Simulation summary

With HSE06 hybrid DFT, we obtain for tetragonal CaMgLa2 (space group P4mm, No. 99) an electronic density of states near the Fermi level (within about 0.2 eV) of 0.993 states/eV per atom and an average electron speed at the Fermi level of 3.603 10⁵ m/s.

With DFT (PBEsol), we obtain for the (100) tetragonal MgLaPd2Zn surface (space group I-4m2, No. 119) (8.0 Å thick layer) (remark: doubtful) an electronic density of states near the Fermi level (within about 0.2 eV) of 0.551 states/eV per atom.